Formula	System	Functional	Remark	P.E. w.r.t. the resting slab and a non-interacting projectile [eV]
hydroxylated monoclinic HfO2(001), with 7.6 bridging OH per nm², after adding 7.6 HF per nm²	one impact of a neutral 25 eV Ar atom, incident along the normal, on a line that passes 1.80 Å from H 0.1 Å above the top and 0.96 Å from F 0.9 Å below the top, slab at 0 K, at the moment of the greatest force on the projectile	RPBE on r2SCAN geometries	not checked against measurements; one trajectory, not a mean	9.89
reconstructed clean β-Si3N4(0001)	one impact of a neutral 15 eV Ar atom, incident along the normal, aimed at a point 0.1 Å from the middle of the widest gap between the top atoms, on a line that passes 0.24 Å from N 1.7 Å below the top and 1.54 Å from Si 1.9 Å below the top, slab at 0 K, at the moment of the greatest force on the projectile	PBEsol on r2SCAN geometries	not checked against measurements; one trajectory, not a mean	5.79
a-Al2O3 with F (reconstructed)	one impact of a neutral 35 eV Ar atom, incident along the normal, aimed at a point 0.1 Å from the highest Al atom, on a line that passes 0.84 Å from F 1.3 Å above the top and 0.10 Å from Al at the top, slab at 0 K, at the moment of the greatest force on the projectile	DFT (r2SCAN)	not checked against measurements; one trajectory, not a mean; a learned potential made the glass	8.89
Si(100)-(2×1), with one Br on each dimer atom	one impact of a neutral 25 eV Ne atom, incident along the normal, aimed at a point 0.1 Å from the highest Si atom, on a line that passes 0.77 Å from Br 2.1 Å above the top and 0.10 Å from Si at the top, slab at 0 K, at the moment of the greatest force on the projectile	RPBE on r2SCAN geometries	not checked against measurements; one trajectory, not a mean	15.10